Calculated properties

At the scalar-relativistic MP2 level, a single gas-phase pair of neutral Ta and Hg atoms (lowest electronic state found, relative to the separate atoms) (remark: not checked against measurements; lacks spin-orbit coupling, which matters here) shows an interaction potential at an internuclear distance of 2.2 Å of 1.768 eV, an interaction potential at an internuclear distance of 2.4 Å of 0.527 eV, an interaction potential at an internuclear distance of 2.6 Å of -0.059 eV and an interaction potential at an internuclear distance of 2.8 Å of -0.251 eV.

At the scalar-relativistic r2SCAN level, an isolated pair of neutral La and Re atoms (lowest electronic state found, relative to the separate atoms) (remark: not checked against measurements; r2SCAN's free La atom has a configuration that isn't the lowest in CCSD(T); lacks spin-orbit coupling, which matters here) shows an interaction potential at an internuclear distance of 1.8 Å of 1.372 eV, an interaction potential at an internuclear distance of 2 Å of -2.752 eV and an interaction potential at an internuclear distance of 2.2 Å of -3.725 eV.

According to scalar-relativistic ωB97M-V, an isolated pair of neutral Lu and Pb atoms (lowest electronic state found, relative to the separate atoms) (remark: not checked against measurements; lacks spin-orbit coupling, which matters here) has an interaction potential at an internuclear distance of 1.2 Å of 139.9 eV, an interaction potential at an internuclear distance of 1.3 Å of 93.36 eV, an interaction potential at an internuclear distance of 1.4 Å of 62.65 eV, an interaction potential at an internuclear distance of 1.5 Å of 42.14 eV, an interaction potential at an internuclear distance of 1.6 Å of 28.32 eV and an interaction potential at an internuclear distance of 1.8 Å of 12.53 eV.

At the scalar-relativistic MP2 level, a single gas-phase pair of neutral Hf and Hg atoms (lowest electronic state found, relative to the separate atoms) (remark: not checked against measurements; lacks spin-orbit coupling, which matters here) shows an interaction potential at an internuclear distance of 1.1 Å of 196.7 eV, an interaction potential at an internuclear distance of 1.2 Å of 126.2 eV, an interaction potential at an internuclear distance of 1.3 Å of 82.27 eV, an interaction potential at an internuclear distance of 1.4 Å of 54.29 eV, an interaction potential at an internuclear distance of 1.5 Å of 36.20 eV and an interaction potential at an internuclear distance of 1.6 Å of 24.35 eV.

At the scalar-relativistic LDA level, a single gas-phase pair of neutral Tc and Re atoms (lowest electronic state found, relative to the separate atoms) (remark: not checked against measurements; lacks spin-orbit coupling, which matters here) shows an interaction potential at an internuclear distance of 1.8 Å of -5.067 eV and an interaction potential at an internuclear distance of 2 Å of -6.045 eV.